Computed values

## CoHf3N (Cmcm, No. 63)
r2SCAN results
average volume of hafnium atoms by Bader partitioning: 14.8 Å^3
average volume of cobalt atoms by Bader partitioning: 21.1 Å^3
average volume of nitrogen atoms by Bader partitioning: 12.0 Å^3

## La2Au4InGa3 (P-4m2)
r2SCAN results
average volume of lanthanum atoms by Bader partitioning: 22.8 Å^3
average volume of gold atoms by Bader partitioning: 25.6 Å^3
average volume of indium atoms by Bader partitioning: 19.9 Å^3
average volume of gallium atoms by Bader partitioning: 16.2 Å^3

## Ag2K2CsCl7 (I4/mmm, No. 139)
r2SCAN+rVV10 results
L*: 30
a* value: 27
b*: 29
chroma (C*ab): 39

## RbBSe3 (P21/c, No. 14)
r2SCAN+rVV10 results
linear pressure coefficient of Eg: -35.6 meV/GPa
calculated ∂Eg/∂(ln V): 0.65 eV
calculated derivative of the smallest direct gap with respect to ln V: -0.08 eV
bulk modulus: 18.3 GPa

## C10H10Br4MnN2 (C2/c, No. 15)
r2SCAN+rVV10 results
effective mass mn* for electrons 17° away from the c axis: 8.1 mₑ
electron mass in a direction 17° away from the perpendicular to the b–c plane: 20 mₑ
electron m* (∥ b): 22 mₑ

## Sn7Mn2Y3 (Cmmm, No. 65)
r2SCAN results
average volume of yttrium atoms by Bader partitioning: 18.3 Å^3
average volume of manganese atoms by Bader partitioning: 16.3 Å^3
average volume of tin atoms by Bader partitioning: 30.0 Å^3

## CuLaSrTe2S (Cmcm, No. 63)
r2SCAN+rVV10 results
linear pressure coefficient of Eg: -53.5 meV/GPa
calculated ∂Eg/∂(ln V): 2.63 eV
calculated derivative of the smallest direct gap with respect to ln V: 1.81 eV
bulk modulus: 49.1 GPa

## C6HF3N4 (P212121)
r2SCAN + SOC results
SOC-induced valence-band spin splitting: 0.00 meV
conduction band spin-splitting energy: 0.00 meV

## Ba3Pt2Au3 (Cmcm)
r2SCAN results
intraband plasma frequency: 2.30 eV
rms band velocity at the Fermi level: 5.13 ×10⁵ m/s
figure of merit ρ0λ: 49.9 ×10⁻¹⁶ Ω m²
minimum plasma frequency: 1.55 eV
largest principal plasma frequency: 2.78 eV
figure of merit ρλ along the optimal transport axis: 32.1 ×10⁻¹⁶ Ω m²

## ZrMgY2N (P4/mmm, No. 123)
r2SCAN results
worst-axis resistivity scaling figure of merit ρ0 × λ: 19.1 ×10⁻¹⁶ Ω m²

## GeAs (R3m)
r2SCAN+rVV10 results
worst-axis resistivity scaling figure of merit ρ0 × λ: 932 ×10⁻¹⁶ Ω m²

## ordered Ba0.5Sr0.5Ag2 (Immm, No. 71)
r2SCAN results
average volume of barium atoms by Bader partitioning: 28.1 Å^3
average volume of strontium atoms by Bader partitioning: 21.4 Å^3
average volume of silver atoms by Bader partitioning: 30.0 Å^3